Simulation summary

H_i in a-In-Sb-O (In:Sb = 5:1) was studied in DD-PBE0 (remark: a learned potential made the glass; not checked against measurements; some of its traps are shallow in r2SCAN, and may ionise in a larger cell), where its site-to-site standard deviation of the energy difference between the OH configuration with two adjacent trapped electrons and the hydride configuration (q = -1) equals 0.32 eV.